Computed values

PtAu4Zn5 (space group #123); r²SCAN; mean ε2 over 800–2500 nm (interband only, no Drude term) 23
Ba2AgBiO6 (space group #225); r²SCAN; mean ε2 over 800–2500 nm (interband only, no Drude term) 15
Zr2Ni2Bi (space group #127); r²SCAN; mean ε2 over 800–2500 nm (interband only, no Drude term) 40
La3Ir2Ge3 (space group #63); r²SCAN; mean ε2 over 800–2500 nm (interband only, no Drude term) 31
HfZrRh (space group #123); r²SCAN; mean ε2 over 800–2500 nm (interband only, no Drude term) 36
Tb3Ir3Ga8 (space group #71); r²SCAN; mean ε2 over 800–2500 nm (interband only, no Drude term) 31
Zr4GeTe4 (space group #12); r²SCAN+rVV10; mean ε2 over 800–2500 nm (interband only, no Drude term) 12
LaNiGa (space group C2/m); r²SCAN; mean ε2 over 800–2500 nm (interband only, no Drude term) 36
Hf2ZrRu3 (space group #164); r²SCAN; mean ε2 over 800–2500 nm (interband only, no Drude term) 27
La2PdZn4Ge3 (space group #115); r²SCAN; mean ε2 over 800–2500 nm (interband only, no Drude term) 26
LaRu2GeAs (space group I4mm); r²SCAN; mean ε2 over 800–2500 nm (interband only, no Drude term) 17
Ba2AgAl3 (space group #8); r²SCAN; mean ε2 over 800–2500 nm (interband only, no Drude term) 26
Y4GeSb2Te (space group #10); r²SCAN+rVV10; mean ε2 over 800–2500 nm (interband only, no Drude term) 12
Cu2PtS4 (space group Imma); r²SCAN; mean ε2 over 800–2500 nm (interband only, no Drude term) 16
Cu5AuGe2 (space group #139); r²SCAN; mean ε2 over 800–2500 nm (interband only, no Drude term) 32
La2AgZn4Si3 (space group #115); r²SCAN; mean ε2 over 800–2500 nm (interband only, no Drude term) 32
SrPdAu4 (space group #216); r²SCAN; mean ε2 over 800–2500 nm (interband only, no Drude term) 37
V2NiGe (space group P4/mmm); r²SCAN; mean ε2 over 800–2500 nm (interband only, no Drude term) 32
La3PtIn3Ge2 (space group P-62m); r²SCAN; mean ε2 over 800–2500 nm (interband only, no Drude term) 24
ordered SrZn2Sn1.5Ge0.5 (space group #115); r²SCAN; mean ε2 over 800–2500 nm (interband only, no Drude term) 15
YSc3Mg4 (space group #123); r²SCAN; mean ε2 over 800–2500 nm (interband only, no Drude term) 21
Sr2CoZnN (space group #123); r²SCAN; mean ε2 over 800–2500 nm (interband only, no Drude term) 25
Pd6Cu2Si (space group #136); r²SCAN; mean ε2 over 800–2500 nm (interband only, no Drude term) 49
ZrNb3In2C2 (space group #156); r²SCAN; mean ε2 over 800–2500 nm (interband only, no Drude term) 29
CeB4 (space group #127); r²SCAN; mean ε2 over 800–2500 nm (interband only, no Drude term) 22
Nb2Ru5B2Sb (space group P4/mbm); r²SCAN; mean ε2 over 800–2500 nm (interband only, no Drude term) 18
SrAgGe2 (space group #62); r²SCAN; mean ε2 over 800–2500 nm (interband only, no Drude term) 16
ordered HfIn0.5Al0.5 (space group #123); r²SCAN; mean ε2 over 800–2500 nm (interband only, no Drude term) 20
Hf4In2BN (space group #164); r²SCAN; mean ε2 over 800–2500 nm (interband only, no Drude term) 26
HfNbGaC (space group #164); r²SCAN; mean ε2 over 800–2500 nm (interband only, no Drude term) 33
Ru3B (space group #63); r²SCAN; mean ε2 over 800–2500 nm (interband only, no Drude term) 77
Ir2NiGa (space group #123); r²SCAN; mean ε2 over 800–2500 nm (interband only, no Drude term) 44